DFT results

## Hf2InN (hafnium indium nitride) [R3m], (11-20)-oriented surface, 6.4-Å-thick slab
HSE results
remark: doubtful: it includes the strain energy of another functional's geometry
surface energy: 1.8 J/m²

## URhIn [P-62m], (10-10) surface, 18.5 Å film
PET-OMat-S (machine-learned potential) results
surface energy: 1.2 J/m²

## La2RhSn4 [Amm2], (010) surface, 11.5 Å film
GGA-PBEsol results
remark: doubtful: the cell's symmetry or starting geometry may have kept it from a lower structure
surface energy: 1.1 J/m²

## L21 GaNi2Ti(110) slab, 6.2-Å-thick slab
r²SCAN results
surface energy: 1.9 J/m²

## intermetallic RuIr5(100) slab [Cmmm], 3.8-Å-thick slab
MACE-MPA-0 (machine-learned potential) results
surface energy: 2.8 J/m²

## Zr3NbN3 (zirconium niobium nitride) [Cmcm], (110)-oriented surface, 12.6-Å-thick slab
HSE results
remark: doubtful: it includes the strain energy of another functional's geometry
surface energy: 3.1 J/m²

## Zn4CdS3Te2(010) slab [Imm2], 8.1-Å-thick slab
GGA-PBEsol results
surface energy: 0.4 J/m²

## intermetallic NbV4Fe5(110) slab [P4/mmm], 7.9-Å-thick slab
r²SCAN results
remark: doubtful
surface energy: 2.4 J/m²

## Ti2Sr2As2OF2(100) slab [I4/mmm], 8.0-Å-thick slab
MS0 results
remark: doubtful: it includes the strain energy of another functional's geometry
surface energy: 1.1 J/m²

## intermetallic Ti5ZnGa2(100) slab [I4/mmm], 9.9-Å-thick slab
LDA results
remark: doubtful: it includes the strain energy of another functional's geometry
surface energy: 2.1 J/m²

## AlGa3P2Sb2(11-20) slab [R3m], 10.2-Å-thick slab
HSE results
remark: doubtful: it includes the strain energy of another functional's geometry
surface energy: 0.5 J/m²

## alpha2-trititanium aluminide(10-10) slab, 14.8-Å-thick slab
EAM (force field) results
surface energy: 1.4 J/m²

## MgS2 (magnesium sulfide) [R-3m], (11-20)-oriented surface, 9.8-Å-thick slab
GGA-PBEsol results
surface energy: 0.7 J/m²

## intermetallic V2MoFe(110) slab [Fm-3m], 6.2-Å-thick slab
LDA results
remark: doubtful: it includes the strain energy of another functional's geometry
surface energy: 3.4 J/m²

## LaCrAs2 (lanthanum chromium arsenide) [R-3m], (11-20)-oriented surface, 4.0-Å-thick slab
HSE results
remark: doubtful: it includes the strain energy of another functional's geometry
surface energy: 1.0 J/m²

## Al4ZnAs4Se(11-20) slab [R3m], 4.0-Å-thick slab
sX-LDA results
remark: doubtful: it includes the strain energy of another functional's geometry
surface energy: 0.7 J/m²

## germanium monosulfide(11-20) slab [R3m], 11.3-Å-thick slab
PET-OMAD-S (machine-learned potential) results
surface energy: 0.3 J/m²

## intermetallic RbNaTlBi(11-20) slab [R3m], 10.6-Å-thick slab
r²SCAN results
surface energy: 0.3 J/m²

## intermetallic ScTi3(001) slab [Pmmn], 20.9-Å-thick slab
GGA-PBEsol results
surface energy: 1.7 J/m²

## Na2TiTeO6 [R-3], (11-20) surface, 5.4 Å film
N12 results
remark: doubtful: it includes the strain energy of another functional's geometry
surface energy: 0.7 J/m²

## intermetallic Pt7Sn3(100) slab [C2/m], 7.6-Å-thick slab
r²SCAN+SOC results
surface energy: 1.0 J/m²

## InGa3PAs3 [R3m], (11-20) surface, 8.1 Å film
AM05 results
remark: doubtful: it includes the strain energy of another functional's geometry
surface energy: 0.6 J/m²

## intermetallic MnFeNi2(11-20) slab [R3m], 3.7-Å-thick slab
SevenNet-l3i5 (machine-learned potential) results
surface energy: 2.1 J/m²

## HgCu2SiSe2Te2(110) slab [Fmm2], 8.9-Å-thick slab
r²SCAN+D3(BJ) results
remark: doubtful: it includes the strain energy of another functional's geometry
surface energy: 0.6 J/m²